Calculated properties

Compound & System & Theory & Remark & Result \\
\hline
*MoCl₅ → *MoCl₄ + *Cl on CH₃*-precovered Mo(110), 3.6 CH₃* nm⁻² & 1.12 nm² cell & r2SCAN+rVV10//rev-vdW-DF2 & the same calculation in rev-vdW-DF2 missed its lab check on clean surfaces' barriers; a bond is so stretched that an adsorbate may be little more than its pieces; an adsorbed state may be short-lived; it may split as it lands; the saddle has no imaginary mode on a rigid slab; the layer rearranges into a higher form than its reference, and a lower one may exist & intrinsic activation energy of the surface step, from the adsorbed reactant 0.18 eV \\
reaction Rh(acac)(cod)* → Rh(cod)* + acac* on Rh(211) & acac: acetylacetonate, cod: 1,5-cyclooctadiene & optB88-vdW//rev-vdW-DF2 & the same calculation in rev-vdW-DF2 missed its lab check; DFT didn't follow the whole path & intrinsic activation energy of the surface step, from the adsorbed reactant 0.29 eV; transition-state energy referenced to the vapor-phase reactant -2.72 eV \\
CH₃CH₂CH₂CH* dissociation to CH₃CH₂CH₂C* + H* at the (101̄5) surface of ruthenium & - & rev-vdW-DF2 & this method missed its lab check & intrinsic activation energy of the surface step, from the adsorbed reactant 0.08 eV \\
the reaction Ti(N(CH3)2)* → Ti* + N(CH3)2* on Si-terminated C54-TiSi2(111) & - & rev-vdW-DF2 & this method missed its lab check; the saddle has no imaginary mode on a rigid slab; the surface itself rearranges & intrinsic activation energy of the surface step, from the adsorbed reactant 1.19 eV \\
the reaction Ir(MeCp)(chd)* → Ir(cyclo[C(CH2)CHCHCHCH])(chd)* + H* on Ir(111) precovered with 3.7 NH per nm² & 1.61 nm² cell, chd: 1,3-cyclohexadiene & optB88-vdW//rev-vdW-DF2 & the same calculation in rev-vdW-DF2 missed its lab check on clean surfaces' barriers; the search may have missed a lower arrangement of the layer & intrinsic activation energy of the surface step, from the adsorbed reactant 1.28 eV \\
SiCl₃I(ads) → SiCl₂I(ads) + Cl(ads) on Si-terminated tetragonal MoSi₂(112) & - & r2SCAN+rVV10//rev-vdW-DF2 & the same calculation in rev-vdW-DF2 missed its lab check & intrinsic activation energy of the surface step, from the adsorbed reactant 0.89 eV; transition-state energy referenced to the vapor-phase reactant 0.36 eV \\
the reaction Ta(CH3)Cl4* → TaCl4* + CH3* on Al-terminated Al3Ta(110) & - & r2SCAN+rVV10//rev-vdW-DF2 & the same calculation in rev-vdW-DF2 missed its lab check & intrinsic activation energy of the surface step, from the adsorbed reactant 0.61 eV \\
reaction Ni(CH2CHCH2)(Cp)* → Ni(CH2CHCH)(Cp)* + H* on Al/Ni-terminated NiAl(110) & - & RPBE//rev-vdW-DF2 & the reactant is unbound in this method, so this means little & intrinsic activation energy of the surface step, from the adsorbed reactant 1.39 eV \\
RuH₂(PF₃)₂* → RuH(PF₃)₂* + H* on the Al-terminated RuAl(100) surface & - & rev-vdW-DF2 & this method missed its lab check & intrinsic activation energy of the surface step, from the adsorbed reactant 1.31 eV \\
the reaction AlHCl* → AlCl* + H* on Cu(111) & - & optB88-vdW//rev-vdW-DF2 & the same calculation in rev-vdW-DF2 missed its lab check & intrinsic activation energy of the surface step, from the adsorbed reactant 0.06 eV \\
the reaction SiHCH2CHCH2* → SiCH2CHCH2* + H* on Si-terminated PtSi(011) (axes b < a < c) & - & RPBE//rev-vdW-DF2 & - & intrinsic activation energy of the surface step, from the adsorbed reactant 0.63 eV \\